Calculated properties

compound  functional  closest Hf-Hf approach [Å]
(10-14)[1-210] symmetric tilt GB in hcp Hf  r2SCAN  2.79